Computed values

Task: estimate the HSE06 result for O vacancy in the vicinity of the a-Al2O3/a-ZrO2 interface (5.4 Å into the amorphous ZrO2 from interface 1, at a site bonded to 3 Zr) (remark: one site in one model; a metastable level; this method missed its lab check).
Answer: transition level above valence band of amorphous ZrO2 (+1/0) 4.01 eV, transition level below conduction band of amorphous ZrO2 (+1/0) 1.05 eV, transition level above valence band of amorphous Al2O3 (+1/0) 4.03 eV and transition level below conduction band of amorphous Al2O3 (+1/0) 1.40 eV

Q: What does HISS give for interstitial H near the interface of amorphous ZrO2 on amorphous SiO2 (0.8 Å into the amorphous SiO2 from interface 1, bonded to 1 O at charge +1, bonded to 1 Zr at charge -1) (remark: one site in one model; a metastable level in HSE06; the H stays a proton, with its electrons on the stack's own atoms; not converged with the cell's size; its depth differs with its charge; the same calculation in HSE06 missed its lab check)?
A: The transition level above valence band of amorphous ZrO2 (+1/0) is 5.32 eV.